Calculated properties

With r2SCAN+SOC, we obtain for orthorhombic YIrSi (Pnma) (remark: doubtful: it includes the strain energy of another functional's geometry) an enthalpy of formation of -1.1 eV/atom.
With r2SCAN, we obtain for monoclinic NbMo2Se6 (Cm) (remark: doubtful: it includes the strain energy of another functional's geometry) an enthalpy of formation of -0.8 eV/atom.
With SCAN+rVV10, we obtain for trigonal MgYNi2Si2 (P-3m1) (remark: doubtful: it includes the strain energy of another functional's geometry) an enthalpy of formation of -0.7 eV/atom.
Calculations on triclinic In4HfSn2O12 (P1) with r2SCAN+rVV10 (remark: doubtful: it includes the strain energy of another functional's geometry) yield an enthalpy of formation of -2.3 eV/atom.
Calculations on hexagonal Y3PtGa3Sn2 (P-62m) with r2SCAN yield an enthalpy of formation of -0.8 eV/atom.
With r2SCAN+SOC, we obtain for monoclinic Mg4CuGa (C2/c) (remark: doubtful: it includes the strain energy of another functional's geometry) an enthalpy of formation of -0.1 eV/atom.
In the lab, Pt3Si (phase not stated) shows a formation enthalpy of -210.9 kJ/mol. With vdW-DF2, we obtain for monoclinic Pt3Si (remark: doubtful: it includes the strain energy of another functional's geometry) an enthalpy of formation of -0.2 eV/atom.
Calculations on rhombohedral Sn6B3O9Br2Cl (R3) with LDA (remark: doubtful: it includes the strain energy of another functional's geometry) yield an enthalpy of formation of -1.8 eV/atom.
With PBEsol, we obtain for monoclinic Sr4Hf2Ti2O11 (Pm) an enthalpy of formation of -3.2 eV/atom.
With PBEsol, we obtain for tetragonal Ag4TeSe5 (I4/m) an enthalpy of formation of -0.1 eV/atom.
With optB88-vdW, we obtain for orthorhombic PdNi2B (Cmcm) (remark: doubtful: it includes the strain energy of another functional's geometry) an enthalpy of formation of -0.2 eV/atom.
Calculations on rhombohedral Cr2GaC (chromium gallium carbide) (R-3m) with TM (remark: doubtful: it includes the strain energy of another functional's geometry) yield an enthalpy of formation of -0.1 eV/atom.
With PET-OMAD-S (machine-learned potential), we obtain for rhombohedral La2CuAl6Si4 (R-3m) an enthalpy of formation of -0.4 eV/atom.
Calculations on KTlCl2 (R3m) with HSE06 yield an enthalpy of formation of -1.6 eV/atom.
With r2SCAN+D3(BJ), we obtain for a sheet of Pd5BiSe2 (I4/mmm) (1 layer) an enthalpy of formation of -0.2 eV/atom.
With PBEsol, we obtain for monoclinic CaZrAs2O8 (C2/m) an enthalpy of formation of -2.2 eV/atom.
With PBEsol, we obtain for YAuO2 (P63/mmc) an enthalpy of formation of -2.3 eV/atom.
With PBEsol, we obtain for orthorhombic MgPt4Ni3Pd (Fmm2) an enthalpy of formation of -0.2 eV/atom.
Calculations on La8Sb2Te4SeS (C2/m) with SOGGA (remark: doubtful: it includes the strain energy of another functional's geometry) yield an enthalpy of formation of -1.6 eV/atom.
With PBEsol, we obtain for Mg2Pd2In3 (C2/m) an enthalpy of formation of -0.4 eV/atom.
Calculations on trigonal AlGa3S4F4 (P3m1) with SCAN (remark: doubtful: it includes the strain energy of another functional's geometry) yield an enthalpy of formation of -1.7 eV/atom.
Calculations on rhombohedral Ti3Nb2Al2 (R-3m) with GAM yield an enthalpy of formation of -0.2 eV/atom.
With PBEsol, we obtain for rhombohedral Ir4Bi4TeS3 (R3) an enthalpy of formation of -0.2 eV/atom.
Calculations on triclinic NbPtS2TeSe (P1) with GAM (remark: doubtful: it includes the strain energy of another functional's geometry) yield an enthalpy of formation of -0.2 eV/atom.